Calculated properties

According to PBEsol+D3, SrSe2 in C2/c has a volume of 27.4 Å³ per atom.